Computed values

Q: What does mTASK give for TeSe3O (P1) (+1.5% uniaxial strain along [010])?
A: The harmonic average of the effective mass of holes over crystal directions is 0.825 m_0.